| compound | space group | functional | remark | formation energy per atom [eV atom⁻¹] |
|---|---|---|---|---|
| Sc$_3$LaB | Pm-3m, No. 221 | RPBE | - | -0.01 |
| LuIn3 | Pm-3m | SevenNet-0 (machine-learned potential) | - | -0.34 |
| InGaAsSb | P3m1, No. 156 | PBE | - | -0.12 |
| AlGa$_3$O$_6$ | R3, No. 146 | MACE-MPA-0 (machine-learned potential) | - | -2.28 |
| SnPb3Se2Te2 | C2/m | PBEsol | - | -0.42 |
| Ag3NbSe4 | Ima2 | PBEsol | - | -0.19 |
| BaHCl | P6$_3$/mmc, No. 194 | RPBE | doubtful: it relaxed to a cell whose proportions differ from the given one's by over 8% | -1.49 |
| TaTiC2 | P4/mmm | PBEsol | - | -0.86 |
| SnBiSbSe$_4$ | I-4m2, No. 119 | LDA | - | -0.19 |
| Ti$_2$ZrMoSi$_4$ | C2/m, No. 12 | r2SCAN | - | -0.55 |
| GeBiInTe$_4$ | I-4m2, No. 119 | PBE | - | -0.08 |
| TiWGe2 | Pmm2 | PBE | - | -0.12 |